Calculations on Sb replacing Al (Sb_Al) in alpha-aluminum(III) oxide (Δμi = 0 for all elements, relative to the elemental phases) with r2SCAN with HSE06 band edges (remark: not checked against measurements) yield a ΔHf (EF = E_VBM + Eg/2) of 8.48 eV and a favoured charge state with the Fermi energy at the middle of the band gap of 2 e.
Calculations on the H interstitial near the amorphous HfO2/monolayer MoS2 interface (on the a-HfO2 side, 5.4 Å from interface 2, bonds: 1 O at charge +1, 3 Hf at charge -1) with HISS (remark: one site in one model; one charge is only metastable; the same calculation in HSE06 missed its lab check) yield an Et − EV (+1/-1, ML MoS2) of 3.29 eV.
With transition-state theory on ωB97M-V//r2SCAN+rVV10, we obtain for the reaction O-H* + MoCp2H2 → O-MoH(C5H5)2* + H2 (MoCp2H2 = bis(cyclopentadienyl)dihydridomolybdenum) at a full inhibitor layer of (dimethylamino)trimethylsilane (bound by SiMe3(NMe2) + H* → SiC3H9* + C2H7N; 2.8 per nm²) on OH-terminated amorphous SiO2 (4.1 OH nm⁻²) (surface cell area 1.45 nm², p = 10 Pa) (remark: not checked against measurements; from a constrained structure, not a true saddle; one patch of a glass that a learned potential made; the slab has a lower form; with estimated vibrations) a log10 of the first-order rate constant for reaction of the adsorbed species, in s⁻¹, at 250 °C of -22.5.
With rev-vdW-DF2//r2SCAN+rVV10, we obtain for the reaction H(g) → H(surface) on nickel (111) surface, bare before adsorption, with 6.4 × 10¹⁴ H atoms/cm² adsorbed (A = 0.62 nm² per surface cell) (remark: r2SCAN+rVV10 missed its lab check; its electronic state is in doubt) a mean ΔE_rxn from zero up to this coverage of -2.97 eV.
With DFT-r2SCAN, we obtain for Cu at the coincidence interface of Al(111) with Al2-terminated α-Al2O3(0001) (one solute per 0.83 nm² of interface, lattice-matched at 3:1 surface cells with a 30° twist, mismatch strain of 2.8% and 2.8% taken up by Al2O3) (remark: not checked against measurements; an idealized interface, with no sites tried inside the Al2O3; the interface's composition is only metastable; the fracture surfaces are metastable; the conductor would break within itself first) a free-surface segregation energy of a solute from a substitutional site in bulk Al to the Al2O3 fracture surface (negative if bound) of 0.44 eV.
Calculations on an O vacancy with added N near the interface of amorphous HfO2 on amorphous InGaZn4O7 (1.8 Å into the amorphous InGaZn4O7 from interface 1) with DFT-HSE06 (remark: one site in one model; a metastable level; the glass itself may hold the carrier; this method missed its lab check) yield a 0/-1 trap level above the valence band edge of amorphous InGaZn4O7 of 2.05 eV.
With ωB97M-V/SMD//B3LYP-D4 with no outer waters, we obtain for the aqueous species TeF5⁻ (spin singlet, distorted square-pyramidal coordination) a smallest Wiberg bond order among the Te–F bonds of 0.47 and a WBI_max(Te–F) of 0.55.
Calculations on Bi replacing Zr (Bi_Zr) in zirconium(IV) silicate (ZrSiO4) [I41/amd] with DFT-r2SCAN yield a N_unpaired (q = +1) of 0.0, a N_unpaired (q = 0) of 1, a N_unpaired (q = -1) of 0.0 and a local magnetic moment on the Bi atom in charge state 0, within its PAW sphere of 0.22 μB.
Calculations on the gas-phase reaction MoHCp(CO)3 → MoHCp(CO)2 + CO with a collision-limit estimate on CCSD(T)//PBE0-D3(BJ) with Lindemann falloff (remark: not checked against measurements; a ground state's spin is unsure) yield a log10 of the upper limit to the rate constant in s⁻¹ at 300 °C in 100 Pa of N2 of -1.2.
Calculations on initially clean RuAl(110) after adsorption of 1.0 Br atoms per nm² (A = 1.00 nm² per surface cell) with rev-vdW-DF2//r2SCAN+rVV10 (remark: r2SCAN+rVV10 missed its lab check on level shifts; r2SCAN+rVV10's magnetism here may be an artefact) yield a Φ of 4.98 eV and a change in work function from the unmodified surface of 0.05 eV.
With rev-vdW-DF2//r2SCAN+rVV10, we obtain for the reaction [C4H10N]* + MoCl5 → Cl* + [C4H10N]MoCl4 at a full inhibitor layer of butylamine (bound by BuNH2 → C4H10N* + ½ H2; 5.9 per nm²) on bare Mo(110) (1.54 nm² cell) (remark: not checked against measurements) a ΔE, separated reactants → adsorbed products of -0.87 eV and an overall reaction energy, separated reactants to separated products of 0.00 eV.
Calculations on an O atom (bonded to 2 In and 2 Zn at 1.98 to 2.46 Å) in amorphous phase of In-Ga-Zn-O with 3:1:1 cation stoichiometry (pristine, quenched model 1) with DFT-r2SCAN (remark: such values missed their lab check; a learned potential made the glass) yield a ¹⁷O quadrupolar coupling constant C_Q of -3.11 MHz and an asymmetry ηQ of the quadrupole coupling tensor of 0.19.
Calculations on the transition state of the gas-phase abstraction SiH2I2 + CH3 → SiHI2 + CH4 (doublet path) with ωB97X-D3(BJ) yield a modulus of the imaginary frequency ω‡ of 763 cm^-1, a Hirshfeld group charge Q of the atoms originating from the first reactant of -0.03 e and a spin density summed over the first reactant's atoms of 0.30.
Calculations on a TiN/a-ZrO2/TiN metal–insulator–metal (MIM) stack with (001) electrode faces (interface (1)) with DFT-PBEsol (remark: one small model of the interface; the same calculation in HSE06 failed its lab check) yield an electron injection barrier from the gate Fermi level into the oxide conduction band of 0.66 eV.
Calculations on an N atom (in C6H14NSi; bonded to 2 C and Si) of reacted SiH3(NiPr2) (split into C6H14NSi (on Rh) and 3 × H (on Rh)) on pristine Rh(111) (θ = 1.01 nm⁻²) with PBEsol ΔSCF on r2SCAN+rVV10 geometries (remark: its lab check passed, but had no case like this; other products may be lower) yield a N 1s core-electron binding energy (CEBE) from EF on a scale anchored to one measured line of 397.98 eV.
Calculations on Al/Co-terminated CoAl(110) with one outermost Al atom replaced by Ru with r2SCAN+rVV10 on rescaled rev-vdW-DF2 geometries (remark: the same calculation in rev-vdW-DF2 missed its lab check on pure metals; the slab may have a lower magnetic state; magnetic, but relaxed without spin; reference state: magnetic, but relaxed without spin) yield a segregation energy relative to the equivalent site 4.1 Å below the surface (negative if this site is favored) of -0.77 eV.
With DD-r2SCAN, we obtain for the Sn-vacancy pair (Sn_In–Vac_Ga) in indium gallium zinc oxide (InGaZnO4) [P2/m] (ordered-cation model, ground-state structure for each q) (remark: not checked against measurements) a lowest principal elastic dipole moment at charge -2 and EF = Ev (positive sign: defect expands the lattice) of -2.3 eV, a middle principal elastic dipole moment at charge -2, Fermi level at VBM (sign convention: positive expands the crystal) of 4.6 eV and a highest elastic dipole principal value for the defect with charge -2, Fermi level at the top of the valence band (expansion positive) of 9.6 eV.
With transition-state theory on optB88-vdW//r2SCAN+rVV10, we obtain for H2 adsorbed on a full inhibitor layer of bis(dimethylamino)dimethylsilane (bound by SiMe2(NMe2)2 → SiC4H12N* + C2H6N*; 1.1 per nm²) on bare (100) face of TiN (surface cell area 1.78 nm², p = 10 Pa) (remark: r2SCAN+rVV10 missed its lab check on layers' densities and losses) a log10 of the equilibrium site occupancy (fraction of sites) by the intact molecule at 250 °C, neglecting reactions of -10.7.
Calculations on one adsorbed Na atom on an Cu(100) substrate with DFT-PBEsol (remark: the same calculation in r2SCAN+rVV10 missed its lab check on metal adatoms) yield an adatom adsorption energy E_ads (gas-phase atom as zero, negative if bound) of -2.031 eV.
With rev-vdW-DF2, we obtain for MoO(HCl)(NH2)Cl2 on Mo/N-terminated β-Mo2N(001) an adsorbate Mo–N bond length of 2.12 Å, an adsorbate N–H bond length of 1.02 Å and an adsorbate Mo–O bond length of 1.89 Å.
Calculations on Sb replacing Se (Sb_Se) in wurtzite cadmium(II) selenide [P63mc] with r2SCAN+rVV10 with HSE06 band edges (remark: spin-orbit coupling matters here, and is left out; a charge may not be stable; may be too deep; this method missed its lab check) yield a (3+/+) thermodynamic transition level above the valence band edge of 0.11 eV and a (3+/+) thermodynamic transition level below the conduction band edge of 1.48 eV.
Calculations on the gas-phase reaction WCl3 → WCl2 + Cl with a collision-limit estimate on CCSD(T)//PBE0-D3(BJ) with Lindemann falloff (remark: not checked against measurements; a ground state's spin is unsure) yield a log10 of the upper limit to the rate constant in s⁻¹ at 300 °C in 100 Pa of N2 of -24.4.
With rev-vdW-DF2, we obtain for MoHCp adsorbed on Si-terminated tetragonal MoSi2(112) a shortest interfacial Mo–Si bond, adsorbate Mo to surface Si of 2.56 Å, a nearest-neighbor distance from adsorbate Mo to surface Mo of 3.22 Å, a shortest interfacial H–Mo bond, adsorbate H to surface Mo of 1.92 Å, a d_max(Mo-C) within the adsorbate of 2.33 Å, a C–C bond length in the adsorbate of 1.43 Å and an adsorbate Mo–H bond length of 1.84 Å.
With DFT-HSE06, we obtain for the F-F pair (F_O–F_i) in monoclinic hafnium(IV) oxide [P21/c] (charge -1, spin 1/2, on the O site with 3 Hf at a mean 2.08 Å, about C1 symmetry, nucleus: O with 4 Hf at 2.13 to 2.23 Å, 2.23 Å from the atom with the most spin) a ¹⁷O hyperfine coupling (Axx + Ayy + Azz)/3 of -4.25 MHz, an A_dip(¹⁷O) (A∥ = A_iso + 2A_dip) of -4.15 MHz, an e²qQ/h for ¹⁷O of -1.07 MHz, an asymmetry of the EFG tensor of 0.46, a net unpaired spin inside the atomic Voronoi polyhedron of 0.053 electrons and a p contribution to the site's PAW-sphere spin magnetisation of 0.013 electrons.